Simulation summary

* CH3 adsorbed on bare monoclinic HfO2(-111), coverage 0.76 per nm², intact: r²SCAN+rVV10 shortest bond from adsorbate C to surface Hf 2.75 Å, largest change in C-H bond length on adsorption 0.006 Å